Calculated properties

Si0.5Ge0.5(100)-(2×1), with one H on each dimer atom, then modified (H replaced by F: 3.3 per nm²), recoil ejection of SiF from the surface, single trajectory, recoil energy 7.502 eV, whole SiF group kicked along the outward surface normal, 3 Si–Ge bonds to the surface, group's Si atom 1.52 Å below the topmost atom, 1.22 nm² cell, 0 K
functional: r2SCAN molecular dynamics
rise of the SiF (at 107.8 fs): 3.51 Å
rise of the SiF (at 134.8 fs): 4.01 Å
rise of the SiF (at 166.3 fs): 4.51 Å

HCOOH* dissociation to HCOO* + H* at the (0001) surface of cobalt
functional: optB88-vdW//rev-vdW-DF2
remark: not checked against measurements
reaction energy (each species adsorbed separately): -0.87 eV